DFT results

We ran r2SCAN+rVV10 on monoclinic La2GeSe (C2/c, monoclinic) and found that its calculated band gap is 0.0 eV.
We ran r2SCAN meta-GGA on monoclinic PtRh2Mo2 (C2/c, monoclinic) and found that its calculated band gap is 0.0 eV.
When rhombohedral IrBa3TlO6 (R-3c, rhombohedral) is calculated with HSE06 hybrid DFT, the calculated band gap is 1.3 eV.
When monoclinic C6H5Ag2ClO5S (P21/c, monoclinic) is calculated with HSE06 hybrid DFT, the calculated band gap is 3.6 eV.